Calculated properties

When the reaction O-HfCl(OH)2* + H2O → O-Hf(OH)3* + HCl (co-reactant's ligand exchange; following O-H* + HfCl4 → O-HfCl3* + HCl and then O-HfCl3* + H2O → O-HfCl2(OH)* + HCl and then O-HfCl2(OH)* + H2O → O-HfCl(OH)2* + HCl; the grafted Hf is bonded to one O and one OH of the surface) on silanol-terminated SiO2(101) in the α-cristobalite structure, α_OH = 4.9 OH/nm² (single silanols only) (1.63 nm² surface cell) is calculated with r²SCAN+rVV10, the Hf-O internuclear distance across the new bond in the optimized product structure is 1.91 Å.
When the reaction O-H* + Hf(MeCp)2Me2 → O-Hf(MeCp)Me2* + MeCpH (Hf(MeCp)2Me2 = dimethylbis(methylcyclopentadienyl)hafnium) on amorphous Ta2O5 with 4.7 OH per nm² (1.27 nm² cell) is calculated with r²SCAN+rVV10 (remark: one patch of a glass that a learned potential made; the slab has a lower form), the length of the Hf-O bond created by the reaction, measured in the product is 1.98 Å.